Computed values

| formula | case | method | result |
|---|---|---|---|
| atomic H adsorbed on ferromagnetic Ni(100) | H areal density 1.8 nm⁻², minimum-energy site | rev-vdW-DF2 | vibrational frequency of H in the fixed host (lowest of three modes) 506 cm⁻¹; vibrational frequency of H in the fixed host (middle of three modes) 520 cm⁻¹; vibrational frequency of H in the fixed host (highest of three modes) 742 cm⁻¹ |
| transition state for H diffusion into Mo(100) | 1.3 × 10¹⁴ H atoms/cm², between the preferred subsurface site in the top 2.15 Å and the preferred site 2.15–4.3 Å deep | rev-vdW-DF2 | vibrational frequency of H in the fixed host (lower of two modes across the path) 1278 cm⁻¹; vibrational frequency of H in the fixed host (higher of two modes across the path) 2054 cm⁻¹ |